Computed values

When Fe on Ga's site in wurtzite GaN [P63mc] (charge -1, spin 2, about Cs symmetry, nucleus: Ga with 4 N at 1.90 to 1.96 Å, 3.19 Å from the atom with the most spin, mean of 2 alike) is calculated with HSE, the quadrupole coupling eQVzz/h of ⁶⁹Ga is -13.5 MHz, the field-gradient asymmetry η is 0.19, the net spin on the atom (in its Voronoi cell) is 0.005 electrons, the net s spin on the atom (in its PAW sphere) is 0.001 electrons, the net p spin on the atom (in its PAW sphere) is 0.001 electrons and the net d spin on the atom (in its PAW sphere) is 0.002 electrons.